Computed values

Task: estimate the HSE06 result for NaTlIn<sub>2</sub>I<sub>4</sub> (space group P2/m, monoclinic).
Answer: calculated E<sub>g</sub>^dir 1.96 eV, calculated E<sub>gap</sub> with SO coupling 1.66 eV and calculated direct gap E<sub>g</sub>,dir with spin-orbit coupling included 1.73 eV

Q: What does HSE06 give for Ba<sub>2</sub>Bi<sub>2</sub>O<sub>5</sub> (space group P2<sub>1</sub>/c, monoclinic)?
A: The calculated E<sub>g</sub>^dir is 3.00 eV, the calculated E<sub>gap</sub> with SO coupling is 2.81 eV and the calculated direct gap E<sub>g</sub>,dir with spin-orbit coupling included is 2.87 eV.

Task: estimate the HSE06 result for AsSe<sub>2</sub> (space group P2<sub>1</sub>, monoclinic).
Answer: calculated E<sub>g</sub>^dir 1.43 eV and calculated E<sub>gap</sub> with SO coupling 1.35 eV

Task: estimate the HSE06 result for Sr2YIrO6 (space group Fm-3m).
Answer: calculated E<sub>g</sub>^dir 1.29 eV

Q: What does HSE06 give for TlV<sub>3</sub>S<sub>5</sub> (space group C2/m, monoclinic)?
A: The calculated E<sub>g</sub>^dir is 1.11 eV.

Q: What does r2SCAN+rVV10 give for C<sub>15</sub>H<sub>12</sub>N<sub>4</sub>O<sub>4</sub> (space group P-1, triclinic)?
A: The calculated E<sub>g</sub>^dir is 2.62 eV.

Q: What does r2SCAN+rVV10 give for Rh2TeSCl2 (space group Cm)?
A: The calculated E<sub>g</sub>^dir is 0.93 eV and the calculated E<sub>gap</sub> with SO coupling is 0.90 eV.

Task: estimate the HSE06 result for K2SrOsO6 (space group I4/m).
Answer: calculated E<sub>g</sub>^dir 2.20 eV, calculated E<sub>gap</sub> with SO coupling 2.16 eV and calculated direct gap E<sub>g</sub>,dir with spin-orbit coupling included 2.16 eV

Task: estimate the HSE06 result for K<sub>2</sub>Pd<sub>3</sub>S<sub>4</sub> (space group Fddd, orthorhombic).
Answer: calculated E<sub>g</sub>^dir 2.30 eV and calculated E<sub>gap</sub> with SO coupling 2.19 eV

Task: estimate the HSE06 result for Pb<sub>2</sub>InNpO<sub>8</sub> (space group Cmmm, orthorhombic).
Answer: calculated E<sub>g</sub>^dir 1.28 eV

Q: What does HSE06 give for Cs<sub>3</sub>NaCa<sub>2</sub>F<sub>9</sub> (space group P-3m1, trigonal)?
A: The calculated E<sub>g</sub>^dir is 0.12 eV.

Task: estimate the HSE06 result for (NH4)2RuCl6 (space group Fm-3m).
Answer: calculated E<sub>g</sub>^dir 1.84 eV